Calculated properties

Ti2RuNiSb2(110) [I-42d, #122] (t_film = 8.5 Å) was studied in GGA-PBEsol, where its surface energy equals 1.8 J m⁻².